Computed values

[r2SCAN] Nb2 O12 P3 (#15) (remark: metallic, and in good metals electrons carry most of the heat): bulk/shear modulus ratio = 2.45, longitudinal sound velocity v_L = 6.40 km/s, sound velocity v_T (shear mode) = 3.29 km/s, average sound velocity = 3.68 km/s, Debye temp. = 450 K, minimum lattice thermal conductivity κ_min = 1.2 W/(m·K)
[r2SCAN+U] Fe1 Ga1 O6 Pt1 (#163): bulk/shear modulus ratio = 2.22, longitudinal sound velocity v_L = 6.31 km/s, sound velocity v_T (shear mode) = 3.35 km/s, average sound velocity = 3.74 km/s, Debye temp. = 511 K, minimum lattice thermal conductivity κ_min = 1.5 W/(m·K)
[r2SCAN+rVV10] 1T-PdSe2 (P-3m1) (remark: metallic, and in good metals electrons carry most of the heat): bulk/shear modulus ratio = 2.31, longitudinal sound velocity v_L = 3.68 km/s, sound velocity v_T (shear mode) = 1.93 km/s, average sound velocity = 2.16 km/s, Debye temp. = 237 K, minimum lattice thermal conductivity κ_min = 0.57 W/(m·K)
[r2SCAN] Al4 Ge2 Rh1 Y1 (#166) (remark: metallic, and in good metals electrons carry most of the heat): bulk/shear modulus ratio = 1.77, longitudinal sound velocity v_L = 5.92 km/s, sound velocity v_T (shear mode) = 3.36 km/s, average sound velocity = 3.74 km/s, Debye temp. = 416 K, minimum lattice thermal conductivity κ_min = 0.98 W/(m·K)
[r2SCAN] BaAl2GeSi (P3m1) (remark: metallic, and in good metals electrons carry most of the heat): bulk/shear modulus ratio = 1.51, longitudinal sound velocity v_L = 5.29 km/s, sound velocity v_T (shear mode) = 3.13 km/s, average sound velocity = 3.47 km/s, Debye temp. = 356 K, minimum lattice thermal conductivity κ_min = 0.76 W/(m·K)
[r2SCAN+rVV10] C3H6BiN9O (#14): bulk/shear modulus ratio = 2.07, longitudinal sound velocity v_L = 3.39 km/s, sound velocity v_T (shear mode) = 1.84 km/s, average sound velocity = 2.05 km/s, Debye temp. = 273 K, minimum lattice thermal conductivity κ_min = 0.79 W/(m·K)
[r2SCAN] As1 Cu1 S4 Sn1 (#74): bulk/shear modulus ratio = 2.27, longitudinal sound velocity v_L = 5.25 km/s, sound velocity v_T (shear mode) = 2.77 km/s, average sound velocity = 3.09 km/s, Debye temp. = 338 K, minimum lattice thermal conductivity κ_min = 0.81 W/(m·K)
[r2SCAN] Ca1 Cu4 Y1 (#71) (remark: metallic, and in good metals electrons carry most of the heat): bulk/shear modulus ratio = 3.55, longitudinal sound velocity v_L = 4.20 km/s, sound velocity v_T (shear mode) = 1.90 km/s, average sound velocity = 2.14 km/s, Debye temp. = 240 K, minimum lattice thermal conductivity κ_min = 0.63 W/(m·K)